MS-B86bl gives a 2D sheet of monoclinic WReS$_2$Se$_2$ [Cm] (1 layer thick) a work function φ of 4.02 eV.
HSE06 predicts that monoclinic K$_2$Cd$_2$F$_2$Br$_3$Cl [Pm] has a cell volume per atom of 29.3 Å^3/atom.
PBEsol predicts that the (110) surface plane of tetragonal VRhNiZn [P4mm] (d$_{slab}$ = 7.7 Å) has a D(E) averaged from about 0.2 eV below to about 0.2 eV above E$_F$ of 0.870 states/eV per atom.
r2SCAN predicts that a titanium dopant on a hafnium site in tetragonal HfIrAl$_5$ [P4/mmm] (1-in-4 replacement) has a substitution energy of 0.18 eV.